Formula; Space group; Case; Theory; Substitutional energy [eV]
Zn4ZrSb2As2; P4/mmm, #123; substitutional Bi impurity at the Zr site (BiZr), on 1 of 4 sublattice sites; DFT-PBEsol; 2.56